Computed values

amorphous indium gallium oxide with an atomic In:Ga ratio of 1:2, O atom (bonded to 4 Ga; 2.77 Å from the defect) at an O vacancy holding one H (charge +1; as H on metal; the missing O was bonded to 1 In and 2 Ga; nearest metals Ga at 1.8 Å, Ga at 1.9 Å, In at 2.1 Å, Ga at 3.0 Å and Ga at 3.3 Å); DFT-r2SCAN (remark: not checked against measurements; a learned potential made the glass; without the cell's charged background, about 0.2 eV higher per unit of positive charge; with the core hole its sign may differ); initial-state O 1s binding energy relative to the average for oxygen in the defect-free film 0.66 eV; change in the atom's initial-state O 1s binding energy on introducing the defect 0.13 eV
amorphous La2Hf2O7, one H2O molecule, at one cell's lowest site, centred 2.39 Å from the nearest atom of the undisturbed glass, closest contact H to O 1.41 Å, at rest; r2SCAN+rVV10 (remark: a learned potential made the glass; for the intact gas, which may also react with the glass; a lower site may be missing); 7th highest harmonic eigenfrequency of the guest with the glass immobilised 390 cm^-1; 8th highest harmonic eigenfrequency of the guest with the glass immobilised 300 cm^-1; 9th highest harmonic eigenfrequency of the guest with the glass immobilised 270 cm^-1
HfB₂ (hafnium diboride) (space group P6/mmm), iron dopant on a hafnium site, chemical-potential range limited by precipitation of the pure elements or by vacancies forming spontaneously, without other compounds as competing phases; optB86b-vdW on r2SCAN geometries (remark: not checked against measurements; may not be converged with the cell's size); defect formation energy of dissolved Fe, Hf-rich chemical potentials, bulk Fe reference 3.90 eV; defect formation energy of dissolved Fe, B-rich chemical potentials, bulk Fe reference 0.78 eV
B solute at the coincidence interface between Ru(0001) and Ti(0001), solute in its most stable interstice, coverage 1 atom per 1.01 nm², 16 surface cells matched to 13, twisted by 13.9°, Ti lattice strained 2.2% and 2.2%; DFT-r2SCAN (remark: not checked against measurements; an idealized interface, with no sites tried inside the Ti); segregation energy relative to an interstitial site in bulk Ru (negative = favorable segregation) -1.60 eV
NbB₂ (niobium diboride) (space group P6/mmm), tin diffusion via vacancies, substituting for Nb, as a complex with a vacant Nb site; RPBE on r2SCAN geometries (remark: not checked against measurements; activation energies built on it missed their lab check); in-plane migration barrier, (001) plane 4.79 eV; upper bound on the 3D migration barrier 7.73 eV; highest saddle-point energy for solute jumps, relative to the most stable solute–vacancy pair 0.91 eV
single Hf adatom on clean AlN(101̄0); r2SCAN+rVV10 (remark: this method missed its lab check on metal adatoms; one such structure, met by chance); adsorption energy relative to the gas-phase atom after incorporation into or restructuring of the surface -6.100 eV
W (space group Pm-3n), A15 structure, in shear on (001) along [010], other stresses relaxed; DFT-PBEsol (remark: the same calculation in r2SCAN missed its lab check); theoretical shear strength at the first true-stress peak 22.9 GPa
tetragonal P42/nmc phase of HfO₂ with Y (12.5% of cation sites) and Ge (6.25% of cation sites), charge-balanced by vacancies on 3.12% of the O sublattice, cell and ions relaxed to zero stress, single Hf₂₆Y₄Ge₂O₆₂ SQS cell; DFT-HSE06 (remark: not checked against measurements; the tetragonal cell is distorted, and is tetragonal only on average); minimum pseudocubic lattice parameter 5.092 angstrom; second-longest pseudocubic lattice parameter 5.121 angstrom; longest pseudocubic axis 5.135 angstrom
clean AlN(0001)-2×2 with Al adatoms, neutral Sb atom on N's site, 1.00 nm² cell; rev-vdW-DF2//r2SCAN+rVV10 (remark: r2SCAN+rVV10 missed its lab check; includes a rearrangement of the surface); segregation energy from the sixth atomic layer to the second atomic layer (negative if favourable) -7.93 eV; segregation energy from the sixth atomic layer to the fourth atomic layer (negative if favourable) -1.07 eV
hydrogen-passivated Si(100)-2×1 surface with one H bonded to each dimer Si atom, reaction Si-H* + Sn(iPr)(NMe2)3 → Si-Sn(iPr)(NMe2)2* + HNMe2 (ligand exchange on a hydrogen-ended surface), 1.18 nm² surface cell; RPBE//r2SCAN+rVV10 (remark: not checked against measurements); transition-state energy above the adsorbed reactants 0.34 eV; E(TS) − E(separated reactants) 0.87 eV; reverse barrier from the adsorbed products -0.29 eV
clean Cu(111), surface Cu atom (bonded to H and 9 Cu, and to Al of the adsorbate; 0.1 Å above the adsorbate-free surface's top heavy atom; one of 2 alike) beside intact adsorbed AlH3(NMe3), surface coverage 1.14 nm⁻²; r2SCAN on r2SCAN+rVV10 geometries (remark: at best metastable, as a reacted form is lower); net Bader charge of the copper atom in the ground state -0.09 e; Bader charge on core-ionised Cu, counting the hole's positive charge 0.45 e
wurtzite gallium mononitride (space group P6₃mc), pair made of a phosphorus dopant on a nitrogen site and a magnesium dopant on a gallium site, charge 0, spin 1/2, about C3v symmetry, nucleus: Ga with 3 N at 1.92 to 1.95 Å and 1 P at 2.23 Å, 2.23 Å from the atom with the most spin, mean of 3 alike; r2SCAN on HSE06 geometries (remark: the isotropic part lacks core polarization; in a test radical the isotropic part was over 25% off the all-electron value); gallium-69 contact hyperfine constant -45.1 MHz; axial hyperfine coupling constant b of ⁶⁹Ga (with A∥ = a + 2b) 2.67 MHz
F penetration into hexagonal MoSi₂ through its Si-terminated (101̄1) surface, 5.6 at./nm² of adsorbed F (4 per simulation cell), surface-to-subsurface migration of the weakest-bound atom between its most stable sites, final depth up to 2.15 Å, others as surface spectators; RPBE on rescaled rev-vdW-DF2 geometries (remark: not checked against measurements; the saddle leads to a state with another adatom moved); effective barrier for the overall process, ZPE not included 5.20 eV
Pd₂Si (dipalladium silicide) (space group P6̄2m), tin dopant on a silicon site, lowest-energy inequivalent site; PBEsol on r2SCAN geometries (remark: not checked against measurements); heat of solution of tin (references: bulk Sn and bulk Si) 0.66 eV
RuO₂ (ruthenia) (space group P4₂/mnm), phosphorus at an interstitial site, in equilibrium with PH₃ and H₂ at 1 bar each, compound phases excluded; PBEsol on rescaled r2SCAN geometries (remark: not checked against measurements; run without spin, though r2SCAN would give the crystal moments; beyond the dilute limit, so only a formal value); log10 of the equilibrium concentration of dissolved P in atoms per host atom at 400 °C -1.9; log10 of the equilibrium concentration of dissolved P in atoms per host atom at 800 °C -1.1
zero-bias MIM junction of FE ZrO₂(001) (Pca2_1) with W(110) on both sides, 8 cation planes thick, bcc W strained to fit the film, abrupt single-domain model, polarization counted from cubic fluorite, polarized from bottom to top, with one O moved from the film's outermost layer into the electrode at the top interface, one per 80 Å², neutral cell; r2SCAN+rVV10 (remark: not checked against measurements); relaxed d_min(vac–Zr) 2.02 angstrom; relaxed d_min(vac–W) 2.07 angstrom; relaxed d_min(vac–O) 2.00 angstrom; post-relaxation distance between the moved O and the closest W 1.96 angstrom
a-InGaZnO₄ (6.9 OH/nm²), band of the O-H stretch of OH bonded to two Zn (one mode per cell) at the reacting site after the step O-H* + O-SiH2(NHtBu)* → (O)2SiH2* + tBuNH2 (earlier: SiH2(NHtBu)2 binds at O-H and loses NHtBu as tBuNH2), 1.2 nm² supercell; r2SCAN+rVV10 (remark: such values missed their lab check in r2SCAN+rVV10; one small patch, and a learned potential made the glass; the product may have lower forms); harmonic normal-mode frequency 3769 cm^-1; Morse-estimated fundamental ν_01 3579 cm^-1; vibrational wavenumber in the harmonic approximation with hydrogen exchanged for deuterium 2745 cm^-1
amorphous In-Ga-Zn oxide (In:Ga:Zn = 2:2:1), O atom (of a hydroxyl; neighbours Ga at 1.83 Å (which has 4 O), In at 2.18 Å (5 O); H at 0.986 Å; 0.99 Å from the defect) at interstitial H (charge +1; as a hydroxyl; nearest metals Ga at 2.3 Å, Ga at 2.5 Å, Zn at 2.6 Å, In at 2.7 Å and Zn at 3.2 Å), 1 eV broadening, energy scale calibrated to ZnO's measured peak; r2SCAN with half a core hole (remark: such values missed their lab check; a learned potential made the glass); oxygen K-edge XAS onset (0.25 Mb cross-section threshold) 533.76 eV; normalized first moment of the O K-edge XAS spectrum over 528–548 eV 540.39 eV; O K-edge XAS peak position (1st of 2 peaks) 534.8 eV; hν at the 2nd of 2 O K-edge absorption maxima 540.1 eV
hydroxylated anatase TiO₂(001) surface (4.7 terminal OH/nm²), surface Ti atom (bonded to 5 O, and to O of the adsorbate; 1.6 Å below the adsorbate-free surface's top heavy atom) beside intact adsorbed EtOH, surface coverage 0.78 nm⁻²; r2SCAN on r2SCAN+rVV10 geometries (remark: the real surface's full reconstruction is left out); net Bader charge of the titanium atom in the ground state 2.34 e; Bader charge on core-ionised Ti, counting the hole's positive charge 2.14 e
cubic yttrium sesquioxide, pair made of the yttrium vacancy and a silicon dopant on an yttrium site, charge -1, spin 1/2, on the Y site with 6 O at a mean 2.28 Å and the Y site with 6 O at a mean 2.28 Å, about C1 symmetry, nucleus: Y with 6 O at 2.24 to 2.33 Å, 4.96 Å from the atom with the most spin; r2SCAN on HSE06 geometries (remark: this charge is never the stable one); net unpaired spin inside the atomic Voronoi polyhedron 0.002 electrons
h-BN (space group P63/mmc), B on N's site next to N on B's site, at the measured lattice, charge +1, spin 1/2, about Cs symmetry, nucleus: B with 3 N at 1.37 to 1.45 Å, 1.45 Å from the atom with the most spin; r2SCAN on HSE06 geometries (remark: in a test radical the isotropic part was over 25% off the all-electron value); isotropic ¹¹B hyperfine coupling constant -9.49 MHz; b(¹¹B) (A∥ = a + 2b) -1.37 MHz
zinc-blende SiGe (space group F-43m), Hg on Si's site, an ordered alloy, charge -1, spin 1/2, about Cs symmetry, nucleus: Ge with 4 Si at 2.39 to 2.40 Å, 3.82 Å from the atom with the most spin; DFT-HSE06 (remark: sensitive to the k-mesh; the isotropic part lacks core polarization); ⁷³Ge isotropic HF parameter a -7.19 MHz; ⁷³Ge dipolar hyperfine constant T (A∥ = a_iso + 2T) -1.92 MHz
bare Pt(111), band of the Pt-O stretch of O bonded to Mo and Pt (mixed with the skeletal bend at Mo bonded to Cl, two O and three Pt; one mode per cell) at the reacting site after the step MoO2Cl2 → MoO2Cl* + Cl*, 1.1 nm² cell; DFT-PBEsol (remark: the product may have lower forms); average length of the stretching bonds 2.106 angstrom
Rh (elemental rhodium) (space group Fm3̄m), randomly placed W atoms on Rh sites, defect-to-lattice-site ratio 12.0:100, frozen ions, orientationally averaged; PBEsol + Kubo-Greenwood; residual resistivity ρ_0 29.0 μΩ-cm; specific residual resistivity of the defects ρ_0/c 2.4 μΩ cm per % of sites